According to r2SCAN+rVV10, monoclinic BaSrAs<sub>4</sub> (Pm) has a states at the Fermi level per eV per atom of its element (Ba 5d) of 0.039, a states at the Fermi level per eV per atom of its element (Sr 4d) of 0.026, a states at the Fermi level per eV per atom of its element (As 4s) of 0.008 and a states at the Fermi level per eV per atom of its element (As 4p) of 0.067. At the r2SCAN+rVV10 level, monoclinic NiCrSe<sub>2</sub> (P2<sub>1</sub>/c) shows a states at the Fermi level per eV per atom of its element (Ni 3d) of 0.26, a states at the Fermi level per eV per atom of its element (Cr 3d) of 0.16 and a states at the Fermi level per eV per atom of its element (Se 4p) of 0.088. At the DFT-r2SCAN level, orthorhombic BaAu<sub>3</sub>In<sub>3</sub> (Pmmn) shows a states at the Fermi level per eV per atom of its element (Ba 5d) of 0.43, a states at the Fermi level per eV per atom of its element (Au 5d) of 0.077, a states at the Fermi level per eV per atom of its element (In 5s) of 0.088 and a states at the Fermi level per eV per atom of its element (In 5p) of 0.45. According to DFT-r2SCAN, tetragonal Sr<sub>2</sub>Pt<sub>4</sub>CuSn<sub>3</sub> (P-4m2) has a states at the Fermi level per eV per atom of its element (Sr 4d) of 0.39, a states at the Fermi level per eV per atom of its element (Pt 5d) of 0.32, a states at the Fermi level per eV per atom of its element (Cu 3d) of 0.14, a states at the Fermi level per eV per atom of its element (Sn 5s) of 0.057 and a states at the Fermi level per eV per atom of its element (Sn 5p) of 0.55. According to r2SCAN+rVV10, TlCuPuSe2S (P21/m) has a states at the Fermi level per eV per atom of its element (Tl 6s) of 0.010, a states at the Fermi level per eV per atom of its element (Tl 6p) of 0.014, a states at the Fermi level per eV per atom of its element (Cu 3d) of 0.21, a states at the Fermi level per eV per atom of its element (Pu 6d) of 0.052, a states at the Fermi level per eV per atom of its element (Pu 5f) of 1.39 and a states at the Fermi level per eV per atom of its element (Se 4p) of 0.17. According to DFT-r2SCAN, tetragonal La<sub>2</sub>ScInO (P4/mmm) has a states at the Fermi level per eV per atom of its element (La 5d) of 0.93, a states at the Fermi level per eV per atom of its element (La 4f) of 0.12, a states at the Fermi level per eV per atom of its element (Sc 3d) of 1.19, a states at the Fermi level per eV per atom of its element (In 5s) of 0.014, a states at the Fermi level per eV per atom of its element (In 5p) of 0.30 and a states at the Fermi level per eV per atom of its element (O 2p) of 0.035. At the DFT-r2SCAN level, Tl3O4 (Fd-3m) shows a states at the Fermi level per eV per atom of its element (Tl 6s) of 0.21, a states at the Fermi level per eV per atom of its element (Tl 6p) of 0.060 and a states at the Fermi level per eV per atom of its element (O 2p) of 0.19. According to r2SCAN+U, infinite-layer NdNiO<sub>2</sub> has a states at the Fermi level per eV per atom of its element (Nd 5d) of 0.14, a states at the Fermi level per eV per atom of its element (Ni 3d) of 0.33 and a states at the Fermi level per eV per atom of its element (O 2p) of 0.011. At the r2SCAN+rVV10 level, orthorhombic CrGeTe<sub>4</sub> (Imma) shows a states at the Fermi level per eV per atom of its element (Cr 3d) of 0.25, a states at the Fermi level per eV per atom of its element (Ge 4s) of 0.090, a states at the Fermi level per eV per atom of its element (Ge 4p) of 0.12, a states at the Fermi level per eV per atom of its element (Te 5s) of 0.009 and a states at the Fermi level per eV per atom of its element (Te 5p) of 0.68. According to DFT-r2SCAN, tetragonal SrCa<sub>2</sub>SiO (P4/mmm) has a states at the Fermi level per eV per atom of its element (Sr 4d) of 0.005, a states at the Fermi level per eV per atom of its element (Ca 3d) of 0.005, a states at the Fermi level per eV per atom of its element (Si 3p) of 0.010 and a states at the Fermi level per eV per atom of its element (O 2p) of 0.00. According to DFT-r2SCAN, hexagonal ScMo<sub>2</sub>AlC<sub>2</sub> (P6<sub>3</sub>/mmc) has a states at the Fermi level per eV per atom of its element (Sc 3d) of 0.21, a states at the Fermi level per eV per atom of its element (Mo 4d) of 1.14, a states at the Fermi level per eV per atom of its element (Al 3p) of 0.10 and a states at the Fermi level per eV per atom of its element (C 2p) of 0.19. According to r2SCAN+U, monoclinic YCu<sub>2</sub>F<sub>6</sub> (C2/m) has a states at the Fermi level per eV per atom of its element (Y 4d) of 0.025, a states at the Fermi level per eV per atom of its element (Cu 3d) of 1.57 and a states at the Fermi level per eV per atom of its element (F 2p) of 0.089. At the DFT-r2SCAN level, trigonal Ni<sub>2</sub>InS<sub>3</sub> (P-3m1) shows a states at the Fermi level per eV per atom of its element (Ni 3d) of 0.26, a states at the Fermi level per eV per atom of its element (In 5s) of 0.16, a states at the Fermi level per eV per atom of its element (In 5p) of 0.12 and a states at the Fermi level per eV per atom of its element (S 3p) of 0.14. At the r2SCAN+rVV10 level, orthorhombic Na<sub>3</sub>PoS<sub>2</sub> (Ibam) shows a states at the Fermi level per eV per atom of its element (Po 6p) of 1.11 and a states at the Fermi level per eV per atom of its element (S 3p) of 0.55. At the DFT-r2SCAN level, orthorhombic AgZnGa<sub>2</sub> (Pmna) shows a states at the Fermi level per eV per atom of its element (Ag 4d) of 0.053, a states at the Fermi level per eV per atom of its element (Zn 3d) of 0.009, a states at the Fermi level per eV per atom of its element (Ga 4s) of 0.10 and a states at the Fermi level per eV per atom of its element (Ga 4p) of 0.28. According to DFT-r2SCAN, trigonal Ti<sub>10</sub>Sn<sub>6</sub>Sb (P-31m) has a states at the Fermi level per eV per atom of its element (Ti 3d) of 0.87, a states at the Fermi level per eV per atom of its element (Sn 5s) of 0.003, a states at the Fermi level per eV per atom of its element (Sn 5p) of 0.059, a states at the Fermi level per eV per atom of its element (Sb 5s) of 0.001 and a states at the Fermi level per eV per atom of its element (Sb 5p) of 0.056.